Formula	System	Functional	Remark	Result
Si(100)-(2×1), with one H on each dimer atom	reaction Mo(cht)(CO)3 → Mo(cht)(CO)2* + CO (Mo(cht)(CO)3 = tricarbonyl(cycloheptatriene)molybdenum), 1.18 nm² cell	HSE06-D3(BJ)//r²SCAN+rVV10	r2SCAN+rVV10 missed its lab check on barriers	activation barrier relative to the adsorbed state 1.61 eV; TS energy relative to separated reactants 0.93 eV
amorphous SiO2 surface bearing 4.1 OH groups per nm²	reaction OH* + OctSH → C8H17S* + H2O (OctSH = 1-octanethiol), 2.90 nm² cell	optB88-vdW//r²SCAN+rVV10	r2SCAN+rVV10 missed its lab check on barriers; one patch of a glass that a learned potential made; the slab has a lower form	activation barrier relative to the adsorbed state 1.72 eV; TS energy relative to separated reactants 0.40 eV
β-Si3N4(0001) with 6.0 Si-H and 6.0 NH per nm²	reaction N-H* + RuO4 → N-RuO3(OH)*, 1.50 nm² cell	HSE06-D3(BJ)//r²SCAN+rVV10	r2SCAN+rVV10 missed its lab check on barriers; an electron probably moves on adsorption	activation barrier relative to the adsorbed state 1.58 eV
Si0.5Ge0.5(100)-(2×1), with one H on each dimer atom	etch step (*Ge)2(*SiH)GeH + HF(g) → (*Ge)(*SiH)GeHF + *GeH (HF breaking the Ge-Ge back bond), 1.22 nm² cell	ωB97M-V//r²SCAN+rVV10	r2SCAN+rVV10 missed its lab check on barriers; one random arrangement of the alloy	E_a from the adsorbed state 1.92 eV; TS energy relative to separated reactants 1.71 eV; reverse barrier 1.36 eV; overall activation barrier (maximum energy increase from any state to a subsequent one) 1.92 eV